First-principles data

DD-PBE0 on HSE06 geometries gives a Sn dopant on a Hf site in monoclinic HfO₂ (charge +1, spin 1/2, about C1 symmetry, nucleus: O with 1 Sn at 2.03 Å and 2 Hf at 2.05 to 2.15 Å, 2.73 Å from the atom with the most spin) a ¹⁷O isotropic hyperfine coupling constant of -3.21 MHz, an anisotropic ¹⁷O hyperfine coupling constant b (A∥ = a + 2b) of -4.89 MHz, a C_Q(¹⁷O) of -3.18 MHz and a spin-up minus spin-down electron count in the atom's Voronoi cell of 0.025 electrons. DD-PBE0 on HSE06 geometries predicts that a pair made of a Ga dopant on a Si site and a P dopant on a Si site in quartz (SiO₂) (P3₂21) (charge -1, spin 1/2, about C1 symmetry, nucleus: O with 1 Si at 1.61 Å and 1 P at 1.70 Å, 1.7 Å from the atom with the most spin) (remark: this charge is never the stable one) has a ¹⁷O isotropic hyperfine coupling constant of -163 MHz, an anisotropic ¹⁷O hyperfine coupling constant b (A∥ = a + 2b) of -28.0 MHz, a C_Q(¹⁷O) of -6.00 MHz and a spin-up minus spin-down electron count in the atom's Voronoi cell of 0.175 electrons. DD-PBE0 on HSE06 geometries predicts that an aluminum–oxygen divacancy in theta-Al₂O₃ (charge -2, spin 1/2, on the Al site with 4 O at a mean 1.77 Å and the O site with 3 Al at a mean 1.83 Å, about Cs symmetry, nucleus: O with 3 Al at 1.77 to 1.89 Å, 1.86 Å from the atom with the most spin, mean of 2 alike) has a ¹⁷O isotropic hyperfine coupling constant of -17.7 MHz, an anisotropic ¹⁷O hyperfine coupling constant b (A∥ = a + 2b) of -2.18 MHz, a C_Q(¹⁷O) of 3.33 MHz and a spin-up minus spin-down electron count in the atom's Voronoi cell of 0.018 electrons.